First-principles data

Calculations on InScAsCl (R3m) (at 2 GPa) with DFT-LDA yield a calculated band gap of 1.14 eV.

Calculations on Co3PtSi2V2 (Pm, no. 6) with PET-OMat-S (machine-learned potential) yield a minimum optical phonon frequency ω_min at the Γ point (imaginary modes negative) of 72.33 cm⁻¹.